Simulation summary

N12 predicts that ScGa2AlN4 in Pmm2 (+2% uniaxial strain along [100]) has a strain energy per atom of 3.466 meV/atom and a stress along the uniaxial loading direction (positive for tension) of 4.846 GPa.
LDA gives VAu4 in I4/mmm ((001) biaxial strain, ε = -3%) (remark: doubtful) a strain energy per atom of 12.81 meV/atom.